First-principles data

| Formula | Symmetry | Case | Method | Result |
|---|---|---|---|---|
| MgY₂F₈ | No. 12 | +3% uniaxial deformation along [010] | PBEsol | atomic volume 13.1 Å^3/atom |
| ZnCd₂HgS₄ | No. 111 | - | WC | B0 66 GPa |
| Hf2SnS6 | P-3m1 | - | LDA | atomic volume 21.1 Å^3/atom |
| La₂AsTe | No. 166 | - | PBEsol | density of states within about 0.2 eV of the Fermi energy 0.440 states/eV per atom; average electron speed at the Fermi level 5.431 10⁵ m/s; G_VRH 35.54 GPa; VRH Young's modulus 90.43 GPa; elastic stiffness c11 112.0 GPa; elastic stiffness c12 33.71 GPa |
| Hg₄SSe₂Te | No. 10 | - | HISS | atomic volume 23.7 Å^3/atom |
| RuNiAgAl₂ | No. 107 | +1.5% biaxial strain parallel to (001) | r²SCAN+rVV10 | calculated band gap Eg 0.00 eV |
| AlSiCN | No. 156 | (112̄0)-plane biaxial strain: +3%, cell clamped out of plane | r2SCAN | mean nearest-neighbor separation 1.879 Å; distance from silicon to the closest atom in its first coordination shell 1.846 Å; longest Si–X distance (X = first-shell neighbor) 1.917 Å |
| In₂AlGaSe₆ | No. 1 | - | PBEsol | heat of formation -0.58 eV atom⁻¹ |